DFT results

a-In2O3, reaction In-O + HBr → In-Br + H-O of one molecule with one In-O bond, at one 2.24 Å bond picked as typical, with the attacked In bonded to 6 O, and the leaving O to 4 In at angles of 90°, 110° and 167° to the bond, before the molecule comes
functional: r²SCAN+rVV10
remark: a learned potential made the glass
Bader charge of the attacked In: 1.90 e
Bader charge of the leaving O: -1.32 e

ordered Hf0.5Zr0.5O2 (Pc), Ti incorporated on the Hf sublattice complexed with N incorporated on the O sublattice (TiHf–NO), polar orthorhombic phase, Hf and Zr in alternate (001) planes, charge 0, spin 1/2, on the O site with 2 Hf and 1 Zr at a mean 2.11 Å, about C1 symmetry, nucleus: O with 2 Hf at 2.03 to 2.16 Å and 1 Zr at 2.16 Å, 2.69 Å from the atom with the most spin
functional: r²SCAN on HSE06 geometries
remark: this charge is never the stable one; in a test radical the isotropic part was over 25% off the all-electron value
isotropic ¹⁷O hyperfine coupling a: -14.6 MHz
axial ¹⁷O hyperfine coupling b (A∥ = a + 2b): -7.24 MHz

amorphous indium gallium zinc oxide with an atomic ratio of In:Ga:Zn = 2:1:3, In atom (neighbours O at 2.07, 2.14, 2.17 and 2.23 Å; H at 1.97 Å; nearest metal Zn at 3.22 Å; 1.97 Å from the defect) at an O vacancy holding one H (charge +1; as H on metal; the missing O was bonded to 2 In and 1 Ga; nearest metals In at 2.1 Å, In at 2.3 Å, Ga at 2.7 Å, Zn at 3.0 Å and Ga at 3.2 Å)
functional: LAK on r²SCAN geometries
remark: such values missed their lab check, which had only other elements; a learned potential made the glass; includes a lasting rearrangement of the glass
quadrupole coupling C_Q of ¹¹⁵In: 220 MHz
field-gradient asymmetry η: 0.18

monoclinic ZrO2 (P21/c), Cl on O's site next to Ta on Zr's site, charge 0, spin 1, on the O site with 3 Zr at a mean 2.09 Å, about C1 symmetry, nucleus: O with 3 Zr at 2.14 to 2.29 Å and 1 Ta at 2.22 Å, 2.22 Å from the atom with the most spin
functional: PBEsol on HSE06 geometries
isotropic ¹⁷O hyperfine coupling a: 1.12 MHz
axial ¹⁷O hyperfine coupling b (A∥ = a + 2b): 1.67 MHz
quadrupole coupling eQVzz/h of ¹⁷O: -1.82 MHz
net spin on the atom (in its Voronoi cell): 0.064 electrons

wurtzite aluminum nitride (P6_3mc), Ru incorporated on the Al sublattice (RuAl), charge 0, spin 1/2, about C1 symmetry, nucleus: Al with 4 N at 1.88 to 1.91 Å, 3.21 Å from the atom with the most spin
functional: hybrid DFT (HSE06)
remark: the isotropic part lacks core polarization
principal ²⁷Al hyperfine value (smallest in size): 9.16 MHz
principal ²⁷Al hyperfine value (middle in size): 9.60 MHz
principal ²⁷Al hyperfine value (largest in size): 11.6 MHz

Cu substituting for Si at the coincidence interface of tetragonal MoSi2(110) with Si-terminated 3C-SiC(111), most stable site, one solute atom per 0.71 nm², matched at 4:9 surface cells, rotated by 0.1°, SiC strained by -2% and -2.3%
functional: DFT (r2SCAN)
remark: an idealized interface, with no sites tried inside the SiC
shortest Cu-Si distance from the solute: 2.37 Å
shortest Cu-Mo distance from the solute: 2.57 Å
Bader charge of the Cu solute: -0.26 e
Hirshfeld magnetic moment of the Cu solute: 0.00 μB
Voronoi volume of the Cu solute: 14.3 Å³

InGaZnO4 (IGZO) (P2/m), O self-interstitial complexed with Al incorporated on the Ga sublattice (O(i)–Al(Ga)), with its cations ordered, net spin 1 μB at charge -1 and 0 μB at charge -2, in a metastable form at charge -2
functional: HISS
remark: one charge is never the lowest (negative U); the pair isn't bound at some charges; this method missed its lab check
transition level above valence band (-1/-2): 2.92 eV
transition level below conduction band (-1/-2): 1.12 eV

B4 zinc oxide, O vacancy defect complexed with Ag incorporated on the Zn sublattice (VO–AgZn), charge +2, spin 1/2, about Cs symmetry, nucleus: Zn with 4 O at 1.95 to 2.00 Å, 3.07 Å from the atom with the most spin, mean of 2 alike
functional: r²SCAN on HSE06 geometries
remark: the isotropic part lacks core polarization
isotropic ⁶⁷Zn hyperfine coupling a: -7.00 MHz
axial ⁶⁷Zn hyperfine coupling b (A∥ = a + 2b): 1.21 MHz

c-[C(CHO)CHCHCHCH]* + O* → c-[C(CO)CHCHCHCH]* + OH* on Ir(100)
functional: optB88-vdW//rev-vdW-DF2
remark: the same calculation in rev-vdW-DF2 missed its lab check
activation barrier from the separately adsorbed reactants: 0.78 eV

XeF2 adsorbate on a bare m-HfO2(001) slab, coverage 0.95 per nm², intact
functional: RPBE-D3//r²SCAN+rVV10
remark: not checked against measurements; the surface is metastable, as it has a lower form; at best metastable, as a reacted form is lower in r2SCAN+rVV10
adsorption energy (negative if bound): -0.60 eV

pristine Al(111), ordered monolayer of the amine C4H11N (R-NH2 → RNH2*, R = butyl), 4.15 molecules per nm², 2 per cell
functional: BEEF-vdW on rev-vdW-DF2 geometries
remark: this kind of calculation missed its lab check; such changes were mostly too negative; a thicker slab binds a little more weakly; its size may be too small, as electrons may leak into the layer
change in work function on coating: -2.13 eV

the reaction HCOOH* → HCOO* + H* on Ru(10-15) precovered with 1.2 chd per nm², 1.69 nm² cell, chd: 1,3-cyclohexadiene
functional: r²SCAN+rVV10//rev-vdW-DF2
remark: not checked against measurements
reaction energy (each species adsorbed separately): -1.34 eV

IrAl (Pm-3m), Os migration by the vacancy mechanism, starting from Os on Al's site and a vacancy of Al, whose lowest pair has Os moved to Ir's site
functional: DFT (r2SCAN)
Bader charge of Os (in the lowest state): -1.75 e
magnetic moment of Os (in the lowest state): 0 μB
relaxation volume (in the lowest state): -3.6 Å³
shortest Os-Al distance (in the lowest state): 2.54 Å
shortest Os-Ir distance (in the lowest state): 2.56 Å

Hf-O cleavage reaction in the wet etch of Hf silicate by aqueous HF2⁻ (model cluster HfF3-OSi(OH)3), 3 further explicit waters, etchant at 1 mol/L, an alternative to the lowest path found, a path on which the metal first binds the new group
functional: ωB97M-V/C-PCM//B3LYP-D4
remark: this method missed its lab check; the metal has fewer neighbors than in many solids, so may react far more easily than its film; the metal may hold too few waters; ωB97M-V's barriers on metals are below measured ones; forms with a further bridge, which can be much lower, were left out
Gibbs energy barrier at 25 °C (largest rise from the reactants or any minimum reached first): 39.7 kJ/mol

rearranged amorphous SiO2 with OH, recoil ejection of Si from the surface, kick along the outward normal to the Si atom and not to its ligands, which has 4 Si-O bonds to the surface or its ligands and lies 2.57 Å below the highest atom, 1.45 nm² cell at 0 K
functional: r²SCAN molecular dynamics
remark: not checked against measurements; it passes close to another atom; a learned potential made the glass
threshold recoil energy (at which the Si leaves as Si(OH)): 29.3 eV

first intermediate in the aqueous cleavage of the Si-O bond of Si(OSiH3)(OH)2-OH (a cluster model of SiO2) by HF with HCl, 3 further explicit waters, etchant at 1 mol/L, its parts already together, associative path; at this point: adduct
functional: B3LYP-D4/C-PCM
Si-O distance (bond to the leaving group): 1.658 Å
Si-F distance (new bond): 1.705 Å
angle between the new bond and the bond to the leaving group: 93 degrees

amorphous Ga-Zn oxide (Ga:Zn = 5:1), O atom (of those within 4 Å) whose 1s level changes most at an O vacancy (charge +2)
functional: DFT (r2SCAN)
remark: such values missed their lab check; a learned potential made the glass; some sites include a lasting rearrangement of the glass
size of the quadrupole coupling C_Q of ¹⁷O (mean over the 5 sites where it's bonded to 3 Ga and 1 Zn): 3.08 MHz

the reaction Hf(NH2)Br* → HfBr* + NH2* on Hf/N-terminated HfN(100)
functional: optB88-vdW//rev-vdW-DF2
remark: the same calculation in rev-vdW-DF2 missed its lab check
activation barrier from the adsorbed reactant: 1.52 eV

zinc-blende GaAs (F-43m), O on As's site next to Si on Ga's site, charge -1, spin 1/2, about Cs symmetry, nucleus: Si with 1 O at 1.60 Å and 3 As at 2.37 to 2.50 Å, part of the defect, 3.8 Å from the atom with the most spin
functional: hybrid DFT (HSE06)
remark: this charge is never the stable one; rough, as it's sensitive to the k-mesh; the isotropic part lacks core polarization
isotropic ²⁹Si hyperfine coupling a: 0.50 MHz
axial ²⁹Si hyperfine coupling b (A∥ = a + 2b): 0.13 MHz

surface site with coordination number 5 on α-AlF3(01-12), reaction Al* + 3 F* + CH3COOH(g) → Al vacancy + AlF2(CH3COO)(g) + HF(g) at a top Al atom (originally bonded to 5 F), 1.92 nm² cell
functional: HSE06-D3(BJ)//r²SCAN+rVV10
remark: r2SCAN+rVV10 missed its lab check on which materials etch
overall reaction energy per atom removed: 4.73 eV

dissociation of adsorbed HCO into CO* and H* on Al-terminated ZrAl3(110) (D0₂₃ structure)
functional: optB88-vdW//rev-vdW-DF2
remark: not checked against measurements
reaction energy (each species adsorbed separately): 0.31 eV

hydroxylated α-Al2O3(0001) with 15.3 bridging OH per nm², reaction O-H* + SnMe(NMe2)3 → O-SnMe(NMe2)2* + HNMe2 (first ligand exchange), 1.37 nm² cell
functional: rev-vdW-DF2//r²SCAN+rVV10
remark: not checked against measurements; other bonds change too
reaction energy (from the separated reactants to the separated products): -1.26 eV

amorphous In-Ga oxide (In:Ga = 1:5), O atom (bonded to 1 In and 2 Ga; 3.51 Å from the defect) at an O vacancy (charge +2; the missing O was bonded to 3 Ga; nearest metals Ga at 1.7 Å, Ga at 2.1 Å, Ga at 2.2 Å, Ga at 2.5 Å and Ga at 3.3 Å)
functional: DFT (r2SCAN)
remark: such values missed their lab check; a learned potential made the glass; the sign means little, as η is near 1
quadrupole coupling C_Q of ¹⁷O: -4.55 MHz
field-gradient asymmetry η: 0.99

formation of neutral [Ba(HPO4)(H2O)7] and H⁺ from the [Ba(H2PO4)(H2O)7]⁺ cation in water, ligand, in any protonation state: phosphate
functional: PBE0-D3(BJ)/SMD//B3LYP-D4 with 12 explicit outer waters
remark: the same calculation in ωB97M-V/SMD missed its lab check; the method's mean absolute error on like measurements is 2.2 log units
pKa at 25 °C: 3.9

[TaOF2(OH)2(H2O)]⁻(aq), distorted octahedral, singlet
functional: ωB97M-V/SMD//B3LYP-D4 with no outer waters
lowest Wiberg bond order from Ta to F: 0.56
highest Wiberg bond order from Ta to F: 0.57
Wiberg bond order from Ta to oxo: 1.67
lowest Wiberg bond order from Ta to hydroxide: 0.74
highest Wiberg bond order from Ta to hydroxide: 0.76
Wiberg bond order from Ta to water: 0.19

bare Mo(110), band of the antisymmetric deformation of CH3 bonded to Ga and Mo (the lower in wavenumber of 2 such; one mode per cell) at the reacting site after the step GaMe3 → GaMe2* + Me*, 1.1 nm² cell
functional: r²SCAN+rVV10
remark: not checked against measurements; the product may have lower forms
infrared intensity (per cell, field normal to the surface): 0.0 km/mol

Os_Pt in free-standing monolayer 1T-PtS2
functional: r²SCAN+rVV10
remark: such values missed their lab check
transition level above valence band (+1/0): 0.29 eV
transition level below conduction band (+1/0): 1.77 eV
transition level relative to the vacuum level (+1/0): -6.39 eV
transition level above valence band (0/-1): 1.45 eV
transition level below conduction band (0/-1): 0.61 eV
transition level relative to the vacuum level (0/-1): -5.23 eV

Ni2Al3 (P-3m1), Sb migration by the vacancy mechanism, on Al's site, paired with a vacancy of Al
functional: DFT (r2SCAN)
remark: not checked against measurements; the host rearranges differently round the pair and the lone vacancy; in the lowest pair an atom of Ni has filled the Al vacancy and left its own site empty
solute-vacancy binding energy (positive if they attract): 0.75 eV

Ni2Si (dinickel silicide) (Pnma), Ge incorporated on the Ni sublattice (GeNi), the lowest of the inequivalent sites
functional: DFT (r2SCAN)
Bader charge of Ge: 0.08 e
magnetic moment of Ge: 0 μB
relaxation volume: 6.2 Å³
shortest Ge-Ni distance: 2.38 Å
shortest Ge-Si distance: 2.52 Å

a-GeSe2, one triplet O2 molecule, at one cell's lowest site, centred 3.39 Å from the nearest atom of the undisturbed glass, closest contact O to Se 3.38 Å, at rest
functional: r²SCAN+rVV10
remark: a learned potential made the glass; the search can miss sites where the gas takes an electron or reacts
Bader charge of the molecule: -0.07 e
share of the free molecule's spin that stays on it: 0.98
bond length in the molecule: 1.226 Å
largest displacement of an atom of the glass: 0.15 Å
strain energy of the glass: 0.01 eV

hydrolytic cleavage of the silicon–nitrogen bond of the SiCN model compound Si(CH3)3-NHSiH3 facilitated by aqueous NH3, 3 further explicit waters, etchant at 1 mol/L, associative path
functional: PBE0-D3(BJ)/SMD//B3LYP-D4
remark: this method missed its lab check
Gibbs energy of the reactant complex relative to the separated reactants (25 °C): 25.2 kJ/mol
Gibbs energy of the first transition state relative to the separated reactants (Si-O forms, 25 °C): 114.7 kJ/mol
Gibbs energy of the intermediate relative to the separated reactants (adduct, 25 °C): 108.7 kJ/mol
Gibbs energy of the product complex relative to the separated reactants (25 °C): -9.8 kJ/mol

AuAl2 (purple plague) (Fm-3m), freestanding nanowire (growth direction [100], diameter 1.17 nm), 36 atoms per repeat, as Al24Au12, 300 K, current along the wire
functional: PBEsol on rescaled r²SCAN geometries
remark: not checked against measurements; partly reconstructed from the ideal cut
ballistic conductance: 7.72 G₀
ballistic conductance per cross-sectional area: 0.554 ×10¹⁵ S/m²
ratio to the bulk's ballistic conductance per area: 0.746
ratio to the bulk's conductivity (at the same constant relaxation time): 0.262